Computed values

compound & symmetry & theory & volume [Å3/atom] \\
\hline
Ta2Ru3Sn & Pmmm, No. 47 & r2SCAN meta-GGA & 16.0 \\
La7P5S & Cmcm, No. 63 & r2SCAN+rVV10 & 28.1 \\